Computed values

crystal  symmetry  case  method  result
(112̄0)-oriented WSiC₂ surface  P3m1, no. 156  4.7-Å-thick slab  DFT (PBEsol)  workfunction 4.52 eV
BaTaO₃  Pm3̄m, no. 221  Nb-for-Ta substitution, 25% Nb doping  DFT (r2SCAN)  cell parameter a 4.098 Å; ⟨d⟩ from the doped site to its 6 NNs 2.078 Å; relative variation of the volume per atom 0.193 %